DFT results

PBE gives Sc2AgTiN4 [P-6m2] (-0.5% biaxial strain in the (0001) plane) a mean atomic volume of 13.1 Å^3/atom.
r2SCAN gives ordered MnSe0.5Te0.5 [P2/m, #10] (under uniaxial strain of +3% in the [001] direction) an a of 3.967 angstrom, a length of lattice vector b of 3.969 angstrom, a c-axis length of 5.803 angstrom, a density of 5.751 g/cm^3, a mean nearest-neighbor separation of 2.806 angstrom and a minimum first-shell distance around Se of 2.806 angstrom.
LDA predicts that Cs4O6TeW [P3, #143] (under +4.5% shear between [1-100] and [11-20]) has a mean nearest-neighbor separation of 2.197 angstrom, a minimum first-shell distance around O of 1.776 angstrom and a maximum first-shell bond length around oxygen of 1.872 angstrom.
PBEsol predicts that KH2PO3Se [Cm] has an electron band mass of 0.43 mₑ.
HSE06@PBE predicts that GaAlN2 [R3m] (+1% biaxial strain in the (11-20) plane) has a theoretical smallest direct gap of 3.821 eV.
SCAN gives SrPb3 [Pm-3m] (+3% biaxial strain in the (111) plane) (remark: doubtful) a ⟨vF⟩ of 5.321 10⁵ m/s.
optB88-vdW gives ordered ZnS0.8Se0.2 [I-4m2, #119] (-1.2% (001) biaxial strain) an electron band mass of 0.15 mₑ.
MACE-MPA-0 (machine-learned potential) predicts that a two-dimensional crystal of ordered MoS0.5Se1.5 (ε = +3% along the shortest lattice translation, zero transverse strain) has an E(ε) − E(0) of 8.919 meV per atom and a 2D uniaxial stress σ (positive in tension) of 2.903 N/m.
PBEsol gives TaNbP2 [P-6m2] an a of 3.289 angstrom, a c-axis length of 6.642 angstrom, a density of 8.964 g/cm^3, a mean nearest-neighbor separation of 2.521 angstrom, a minimum first-shell distance around Nb of 2.520 angstrom and a maximum first-shell bond length around niobium of 2.520 angstrom.
r2SCAN predicts that Ca3BN2Br3 [R32] has a hole effective mass (harmonic mean over directions) of 3.077 mₑ.
GFN1-xTB (tight binding) predicts that ordered W0.875Mo0.125 [P-4m2, #115] (under uniaxial strain of +1.5% in the [110] direction) has a mean atomic volume of 17.9 Å^3/atom.
r2SCAN gives L12 NiPt3 (remark: not the ground state) an electronic DOS in a window of about ±0.2 eV centered on the Fermi energy of 1.353 states/eV per atom, a spin polarization P close to the Fermi level of -45.52 % and a largest local magnetic moment (spin contribution) of 1.065 μ_B.